Calculated properties

YRhTe (F-43m) was studied in r2SCAN + spin-orbit coupling (remark: The undoped crystal's own electrons and holes change the coefficient by 10 μV/K or more up to 10¹⁹ per cm³ at 900 K, and the second set's often at heavier doping and lower temperature too. Those values hang on the gap, and on giving electrons and holes the same relaxation time. r2SCAN usually makes a gap too narrow. HSE06 gives these bands a gap of 0.79 eV), where its undoped carriers of each sign (300 K) equals 1.1e+14 per cm³, its undoped carriers of each sign (600 K) equals 8.9e+16 per cm³ and its undoped carriers of each sign (900 K) equals 1.4e+18 per cm³.